Calculations on GeSi$_{10}$C (P3m1, trigonal) (+1.5% isotropic strain within the (11$\bar{2}$0) plane) with PBEsol (remark: doubtful: differences from other cells or methods may come from unequal k-meshes, smearings or other settings) yield a lowest optical phonon at the zone centre (negative if imaginary) of 64.93 cm⁻¹.